Computed values

LDA predicts that La2Sb (I4/mmm, no. 139) has a density of states within about 0.4 eV of the Fermi level of 1.129 states/eV per atom. PBE predicts that a nanosheet of TiSSe has a lattice constant a of 3.475 Å and a height between the outermost atoms of 2.964 Å. PBEsol predicts that a neutral Li-on-Pd antisite defect in full-Heusler LiPd2Ge (32-atom supercell) (remark: doubtful: the average over energy may be far from the value at the Fermi level itself, and can even change the other way) has a density of states within about 0.4 eV of the Fermi level of 0.399 states/eV per atom. PBEsol gives a neutral missing Zn atom in ordered Zn0.5Cd0.5TiO3 (R3, no. 146) (40-atom supercell) a net spin moment of the cell of 2 μB and a largest spin moment on one atom of 0.114 μB. PBEsol gives a Tl2VCS(11-20) slab (P-6m2, no. 187) (6.9 Å slab) (remark: doubtful) a density of states within about 0.2 eV of the Fermi level of 0.456 states/eV per atom and a spin polarisation near the Fermi level of 56.95 %. LDA predicts that a nanosheet of Sn2BiSb3Te8 (Pm, no. 6) (1-layer-thick film) has a mean electron effective mass of 0.10 m_e. EAM (force field) predicts that AgCuAl (P3m1) has an elastic constant C44 of 32.80 GPa. PBE predicts that a neutral F interstitial defect in ScInNb2O8 (P2, no. 3) (24-atom supercell) has a net spin moment of the cell of 1 μB and a largest spin moment on one atom of 0.458 μB. rigid-ion Morse (force field) predicts that TiGe2O6 (C2, no. 5) has a transverse speed of sound in a polycrystal of 2.525 km/s and an elastic Debye temperature of 307.6 K. PBEsol gives a neutral Si vacancy (site 3 of 3) in NbSi3C4 (P3m1) (32-atom cell, from the pure elements) a formation energy of 6.2 eV. vdW-DF-C09 predicts that a WRuO4(010) slab (Cmmm, no. 65) (3.4 Å slab) has a density of states within about 0.2 eV of the Fermi level of 1.069 states/eV per atom. PBE+D3(BJ) predicts that an Al4N3F3(100) slab (C2, no. 5) (16.2 Å slab) (remark: doubtful: it includes the strain energy of another functional's geometry) has a surface energy of 2.1 J/m2.